Compound, Space group, Case, Functional, Result
Nb3Se2, I4/mmm, "sheet, 1 layer", optB88-vdW, workfunction 4.28 eV
Nb4GeSe8, P-1, -, LDA, density of states N(E) averaged over approximately E_F ± 0.4 eV 0.525 states/eV per atom
PtWNb6, "I4/mmm, #139", -, r²SCAN, formation enthalpy -0.17 eV atom⁻¹
PtPd3Ge2, "C2/c, #15", -, mBEEF, computed energy band gap 0.00 eV